When the reaction Si2Cl6 → Si(SiCl3)Cl2* + Cl* at a full inhibitor layer of butanethiol (bound by BuSH → C4H9S* + ½ H2; 6.1 per nm²), less one molecule per cell, on pristine Cu(111) (1.48 nm² surface unit cell, gas-phase pressure of 10 Pa) is calculated with transition-state theory on optB88-vdW//r2SCAN+rVV10 (remark: not checked against measurements; with estimated vibrations), the base-10 logarithm of the unimolecular rate constant from the adsorbed state in s⁻¹ at 400 °C is 1.8.
We ran transition-state theory on rev-vdW-DF2//r2SCAN+rVV10 on the reaction N-H* + Hf(NEtMe)4 → N-Hf(NEtMe)3* + HNEtMe (Hf(NEtMe)4 = tetrakis(ethylmethylamido)hafnium) at a full inhibitor layer of acetylacetone (enol) (bound by Hacac + NH2* → C5H7O2* + NH3; 3.4 per nm²) on amorphous Si$_3$N$_4$ with 4.3×10¹⁴ cm⁻² NH$_2$ and 4.3×10¹⁴ cm⁻² NH (1.16 nm² surface unit cell, gas-phase pressure of 10 Pa) (remark: not checked against measurements; from a constrained structure, not a true saddle; its edge-sharing tetrahedra may be unusually reactive; one patch of a glass that a learned potential made; the slab has a lower form; with estimated vibrations) and found that its base-10 logarithm of the unimolecular rate constant from the adsorbed state in s⁻¹ at 250 °C is -62.3.
We ran transition-state theory on HSE06-D3(BJ)//r2SCAN+rVV10 on the reaction Ru(tmm)(CO)3 → Ru(tmm)(CO)2* + CO (Ru(tmm)(CO)3 = tricarbonyl(trimethylenemethane)ruthenium) at a full inhibitor layer of acetic acid (bound by AcOH + OH* → C2H3O2* + H2O; 6.7 per nm²) on amorphous HfO$_2$ with 6.7 OH per 100 Å² of surface (1.19 nm² surface unit cell, gas-phase pressure of 10 Pa) (remark: not checked against measurements; a structure isn't fully relaxed; a surface atom is drawn up, over an unknown barrier; from a constrained structure, not a true saddle; one patch of a glass that a learned potential made; other bonds change too; with estimated vibrations) and found that its base-10 logarithm of the unimolecular rate constant from the adsorbed state in s⁻¹ at 250 °C is -31.7.
We ran transition-state theory on ωB97M-V//r2SCAN+rVV10 on the reaction O-H* + HfCp(OMe)3 → O-Hf(OMe)3* + CpH (HfCp(OMe)3 = (cyclopentadienyl)trimethoxohafnium) on amorphous Ta2O5 with 4.7 OH per nm² (1.27 nm² cell, gas at 10 Pa) (remark: r2SCAN+rVV10 missed its lab check on sticking probabilities; includes a rearrangement of the surface; one patch of a glass that a learned potential made; the slab has a lower form; with estimated vibrations) and found that its base-10 logarithm of the unimolecular rate constant from the adsorbed state in s⁻¹ at 250 °C is 1.7.
We ran transition-state theory on optB88-vdW//r2SCAN+rVV10 on the reaction AcOH → C2H3O2* + H* (by C-H scission; AcOH = acetic acid) on pristine W(110) (1.13 nm² surface unit cell, gas-phase pressure of 10 Pa) (remark: r2SCAN+rVV10 missed its lab check on sticking probabilities; the adsorbed molecule has a nearly broken bond) and found that its base-10 logarithm of the unimolecular rate constant from the adsorbed state in s⁻¹ at 250 °C is 4.6.
When the reaction [C4H9O3P]H* + MoOCl4 → [C4H9O3P]MoOCl3* + HCl at a full inhibitor layer of butylphosphonic acid (bound by BuPO3H2 → PC4H10O3* + ½ H2; 5.6 per nm²) on clean TiN (100) facet (1.78 nm² surface unit cell, gas-phase pressure of 10 Pa) is calculated with transition-state theory on optB88-vdW//r2SCAN+rVV10 (remark: not checked against measurements; each molecule is taken to wait as the bound ion; from a constrained structure, not a true saddle; its electronic state is in doubt; the adsorbed precursor is ionized, so this holds only at about one per cell; with estimated vibrations), the base-10 logarithm of the unimolecular rate constant from the adsorbed state in s⁻¹ at 400 °C is -37.2.
We ran transition-state theory on optB88-vdW//r2SCAN+rVV10 on the reaction GaMe3 → GaMe2* + Me* (GaMe3 = trimethylgallium) on amorphous Al2O3 with 7.2 OH per nm² (1.11 nm² cell, gas at 10 Pa) (remark: r2SCAN+rVV10 missed its lab check on sticking probabilities; includes a surface proton's move; one patch of a glass that a learned potential made; other bonds change too; the slab has a lower form; with estimated vibrations) and found that its base-10 logarithm of the unimolecular rate constant from the adsorbed state in s⁻¹ at 250 °C is -2.1.
When the reaction O-[C4H12NSi]* + Ru(EtCp)2 → O-Ru(EtCp)* + [C4H12NSi]EtCp (Ru(EtCp)2 = bis(ethylcyclopentadienyl)ruthenium) at a full inhibitor layer of bis(dimethylamino)dimethylsilane (bound by SiMe2(NMe2)2 + H* → SiC4H12N* + C2H7N; 1.4 per nm²), less one molecule per cell, on Cu$_2$O(100) with a bridging OH density of 5.6 nm⁻², as a model of the native oxide on Cu (1.43 nm² surface unit cell, gas-phase pressure of 10 Pa) is calculated with transition-state theory on rev-vdW-DF2//r2SCAN+rVV10 (remark: not checked against measurements; from a constrained structure, not a true saddle; with estimated vibrations), the base-10 logarithm of the unimolecular rate constant from the adsorbed state in s⁻¹ at 250 °C is -30.1.
When the reaction Hf(NMe2)4 → Hf(NMe2)3* + NMe2* (Hf(NMe2)4 = tetrakis(dimethylamido)hafnium) at a full inhibitor layer of butanoic acid (bound by nPrCOOH → C4H7O2* + ½ H2; 6.3 per nm²) on pristine Ru(0001) (1.57 nm² surface unit cell, gas-phase pressure of 10 Pa) is calculated with transition-state theory on rev-vdW-DF2//r2SCAN+rVV10 (remark: not checked against measurements; a structure isn't fully relaxed; a surface atom is drawn up, over an unknown barrier; from a constrained structure, not a true saddle; the inhibitors move aside, over an unknown barrier; with estimated vibrations), the base-10 logarithm of the unimolecular rate constant from the adsorbed state in s⁻¹ at 250 °C is -60.3.
We ran transition-state theory on rev-vdW-DF2//r2SCAN+rVV10 on the reaction [C4H9S]* + Ru(EtCp)2 → EtCp* + [C4H9S]Ru(EtCp)* (Ru(EtCp)2 = bis(ethylcyclopentadienyl)ruthenium) at a full inhibitor layer of butanethiol (bound by BuSH + OH* → C4H9S* + H2O; 3.0 per nm²), less one molecule per cell, on hydroxylated m-ZrO$_2$($\bar{1}$11), bridging OH coverage 4.5 nm⁻² (1.33 nm² surface unit cell, gas-phase pressure of 10 Pa) (remark: not checked against measurements; from a constrained structure, not a true saddle; with estimated vibrations) and found that its base-10 logarithm of the unimolecular rate constant from the adsorbed state in s⁻¹ at 250 °C is -7.7.
We ran transition-state theory on optB88-vdW//r2SCAN+rVV10 on the reaction Si-H* + HfCp2Me2 → Si-Me* + HfH(C5H5)2Me (HfCp2Me2 = bis(cyclopentadienyl)dimethylhafnium) on silicon (100) surface, 2×1 dimer reconstruction, with one hydrogen atom on each dimer atom (1.18 nm² surface unit cell, gas-phase pressure of 10 Pa) (remark: r2SCAN+rVV10 missed its lab check on sticking probabilities; with estimated vibrations) and found that its base-10 logarithm of the unimolecular rate constant from the adsorbed state in s⁻¹ at 250 °C is -0.3.
We ran transition-state theory on optB88-vdW//r2SCAN+rVV10 on the reaction O-[C3H9Si]* + Ru(EtCp)2 → O-Ru(EtCp)* + [C3H9Si]EtCp (Ru(EtCp)2 = bis(ethylcyclopentadienyl)ruthenium) at a full inhibitor layer of (dimethylamino)trimethylsilane (bound by SiMe3(NMe2) + H* → SiC3H9* + C2H7N; 2.8 per nm²) on amorphous SiO$_2$ with 4.1 OH per 100 Å² of surface (1.45 nm² surface unit cell, gas-phase pressure of 10 Pa) (remark: not checked against measurements; from a constrained structure, not a true saddle; one patch of a glass that a learned potential made; the slab has a lower form; with estimated vibrations) and found that its base-10 logarithm of the unimolecular rate constant from the adsorbed state in s⁻¹ at 250 °C is -34.9.
We ran transition-state theory on rev-vdW-DF2//r2SCAN+rVV10 on the reaction [C2H3N3]* + Mo(CO)6 → [C2H3N3]Mo(CO)5* + CO at a full inhibitor layer of 1,2,4-triazole (bound by triazole → C2H3N3*; 2.6 per nm²) on bare Mo(110) (1.54 nm² cell, gas at 10 Pa) (remark: not checked against measurements; from a constrained structure, not a true saddle; with estimated vibrations) and found that its base-10 logarithm of the unimolecular rate constant from the adsorbed state in s⁻¹ at 250 °C is 1.9.
When the reaction Ge-H* + SiH2Cl2 → Ge-SiH2Cl* + HCl on Ge(100)-(2×1), with one H on each dimer atom (1.28 nm² cell, gas at 10 Pa) is calculated with transition-state theory on rev-vdW-DF2//r2SCAN+rVV10 (remark: this method missed its lab check on sticking probabilities; with estimated vibrations), the base-10 logarithm of the unimolecular rate constant from the adsorbed state in s⁻¹ at 250 °C is -1.8.
When the reaction [C6H6N]* + Hf(NMe2)4 → NMe2* + [C6H6N]Hf(NMe2)3 (Hf(NMe2)4 = tetrakis(dimethylamido)hafnium) at a full inhibitor layer of aniline (bound by aniline → C6H6N* + H*; 4.5 per nm²) on pristine C54-TiSi$_2$(001) (1.57 nm² surface unit cell, gas-phase pressure of 10 Pa) is calculated with transition-state theory on optB88-vdW//r2SCAN+rVV10 (remark: not checked against measurements; a surface atom is drawn up, over an unknown barrier; an inhibitor lifts off the surface, over an unknown barrier; from a constrained structure, not a true saddle; the slab has a lower form; with estimated vibrations), the base-10 logarithm of the unimolecular rate constant from the adsorbed state in s⁻¹ at 250 °C is -33.4.
We ran transition-state theory on ωB97M-V//r2SCAN+rVV10 on the reaction O-H* + MoO2Cl2 → O-MoOCl2(OH)* on amorphous InGaZnO$_4$ with 6.9 OH per 100 Å² of surface (1.16 nm² surface unit cell, gas-phase pressure of 10 Pa) (remark: r2SCAN+rVV10 missed its lab check on sticking probabilities; a lower path may exist; one patch of a glass that a learned potential made; the adsorbed molecule has a nearly broken bond; the slab has a lower form; with estimated vibrations) and found that its base-10 logarithm of the unimolecular rate constant from the adsorbed state in s⁻¹ at 250 °C is 5.1.
When the reaction Ru(acac)3 → Ru(acac)2* + acac* (Ru(acac)3 = tris(acetylacetonato)ruthenium) on amorphous TiO$_2$ with 4.1 OH per 100 Å² of surface (1.46 nm² surface unit cell, gas-phase pressure of 10 Pa) is calculated with transition-state theory on HSE06-D3(BJ)//r2SCAN+rVV10 (remark: r2SCAN+rVV10 missed its lab check on sticking probabilities; a lower, reacted state exists; one patch of a glass that a learned potential made; with estimated vibrations), the base-10 logarithm of the unimolecular rate constant from the adsorbed state in s⁻¹ at 250 °C is -2.3.
When the reaction O-H* + MoCl5 → O-MoCl4* + HCl at a full inhibitor layer of (dimethylamino)trimethylsilane (bound by SiMe3(NMe2) + H* → SiC3H9* + C2H7N; 2.5 per nm²) on amorphous Si2N2O with 1.7 NH2, 3.4 OH and 3.4 NH per nm² (1.18 nm² cell, gas at 10 Pa) is calculated with transition-state theory on rev-vdW-DF2//r2SCAN+rVV10 (remark: not checked against measurements; its edge-sharing tetrahedra may be unusually reactive; one patch of a glass that a learned potential made; the slab has a lower form; with estimated vibrations), the base-10 logarithm of the unimolecular rate constant from the adsorbed state in s⁻¹ at 400 °C is -6.4.